r2SCAN on r2SCAN+rVV10 geometries gives a surface Al atom (bonded to 3 O, and to O of the adsorbate; 0.3 Å above the adsorbate-free surface's top heavy atom) beside intact adsorbed Si(OEt)4 on clean (0001) face of Al2O3 in the alpha phase (adsorbate coverage of 0.73 per nm²) a Bader charge on Al in the ground state of 2.48 e and a Bader charge on core-ionised Al, counting the hole's positive charge of 2.98 e.